Simulation summary

LDA run on anatase TiO2 with 1 Ba for Ti and 1 O vacancy in 8 formula units, lowest arrangement found, stress-free, space group Cm, the ideal anatase cell's axes a ≤ b (remark: not checked against measurements; the anatase cell is probably only metastable; the anatase cell is partly reconstructed; functionals give different space groups) finished: lattice constant a = 3.622 Å, lattice constant b = 3.838 Å, lattice constant c = 10.513 Å, volume per formula unit = 36.19 Å³, largest deviation of a cell angle from 90° = 7.9 degrees
PBEsol run on LiPdIn₂ (Fm3̄m, cubic) finished: lattice constant a = 6.513 Å